{"compound": "Ni3O4Zn", "space_group": "R-3m", "method": "mBJ", "net spin moment [μ_B/atom]": 0.00}
{"compound": "Ga6NP5", "space_group": "C222", "method": "PBEsol", "ΔHf [eV/atom]": -0.37}
{"compound": "B6La", "space_group": "Pm-3m", "experimental value": "formation enthalpy = -400 kJ/mol (cubic hexaboride)", "method": "PBE", "ΔHf [eV/atom]": -0.56}
{"compound": "BaCaHf2O6", "space_group": "P4/mmm", "system": "on the lattice of BaSrHf2O6", "method": "PBE0", "computed energy band gap [eV]": 5.93}